Q: What does DFT (PBEsol) give for γ-Nb4N3 (I4/mmm) (+3% biaxial strain in the (100) plane, other dimensions held)?
A: The average nearest-neighbor distance is 2.185 Å, the shortest Nb–neighbor distance in the first coordination shell is 2.181 Å and the distance from niobium to the furthest atom in its first coordination sphere is 2.247 Å.

Q: What does DFT (PBE) give for O4 Si1 Sn1 (P-421m) (remark: without LO-TO splitting)?
A: The highest Γ-point phonon frequency is 816 cm⁻¹.

Task: estimate the LDA+SOC result for Mg1 Sb2 Sn1 (R3m) (at the lattice parameters of MgSnBi2) (remark: doubtful).
Answer: N(E) within ~0.2 eV of E_F 0.198 states/eV per atom

Task: estimate the GW (G₀W₀@PBE) result for Cs2 F6 Ti1 (P-3m1) (at the lattice parameters of Tl2TiF6).
Answer: calculated energy gap 8.71 eV